{"formula": "Ga4C3", "sg": "C2/m", "xc": "DFT (PBEsol)", "remark": "doubtful: it relaxed to a cell whose proportions differ from the given one's by over 8%", "strong optical absorption onset E_onset at 10 μm⁻¹ [eV]": 2.347, "reflectance R at λ = 589 nm [%]": 35.84, "index of refraction n for 589 nm light": 3.970, "absorption index k at 193 nm": 2.756}